Computed values

## one Pd atom on free-standing pristine monolayer 1T-PtS2
RPBE on r2SCAN+rVV10 geometries results
remark: not checked against measurements
barrier to pass through the sheet from where it lands: 3.71 eV